3R-calcium digermanide (space group R-3m) by DFT (PBEsol) => C13 25.87 GPa, C33 116.5 GPa, C44 41.41 GPa, isotropic Poisson ratio (VRH) 0.202, longitudinal sound velocity vl (polycrystalline) 5.008 km s⁻¹, polycrystalline transverse sound velocity 3.060 km s⁻¹
Ti2Se3Te (space group P-6m2), on the lattice of Mo2Se3Te by rev-vdW-DF2 => average nearest-neighbor distance 2.598 Å, Ti-site bond length averaged over the 6 nearest neighbours 2.600 Å
lithium hexahydridoplatinate(IV) (Li₂PtH₆) (space group Fm-3m), uniaxially strained by -2% along [110] by DD-RSH-CAM => calculated band gap 4.42 eV
SnPtS4 (space group Pma2) by MVS => CBM effective mass 0.76 m₀
KO₃Br (space group P2₁/m), lattice parameters set to KO₃Cl values by vdW-DF2 => calculated band gap 3.37 eV
Mo₂WTaSe₈ (space group P-6m2) by r2SCAN meta-GGA (remark: doubtful: it includes the strain energy of another functional's geometry) => ΔHf -0.74 eV per atom
W₂Zr₃ (space group I4/mmm), uniaxially strained by +1.6% along [001] by HSE06 hybrid DFT => mean density of states in a window of roughly ±0.2 eV centred on EF 0.858 states/eV per atom, strain energy 1.032 meV atom⁻¹, σ (uniaxial, tension positive) 1.277 GPa
Mn3Fe3Pd2Ni4 (space group P2/m) by DFT (PBEsol) => magnetization M 1.86 Bohr magnetons per atom
IrNb₄Ti₅ (space group P4/mmm), lattice parameters set to Ti₅Mo₄Ir values by r2SCAN meta-GGA => calculated band gap 0.00 eV
Au₃Cu₂La₂ (space group C2/m), at a pressure of 2 GPa by DFT (PBEsol) => reflectance at 589 nm 54.98 %, index of refraction n for 589 nm light 2.561, absorption index k at 589 nm 3.174, index of refraction n for 193 nm light 1.393, absorption index k at 193 nm 1.991
GaRbBr₆ (space group P1) by HSEsol => calculated lowest direct bandgap 3.427 eV
dichlorodifluoromethane (CCl₂F₂) (space group Fdd2) by PBEsol+D3(BJ) => atomic volume 17.9 Å^3/atom